Computed values

crystal; space group; theory; remark; mixing enthalpy with respect to P3m1 Cd3Zn3S4Se2 and P3m1 Cd3Mg3S4Se2 [meV atom⁻¹]
Cd3MgS4Se2Zn2; P3m1, #156; HSE06; doubtful: it includes the strain energy of another functional's geometry; 11.54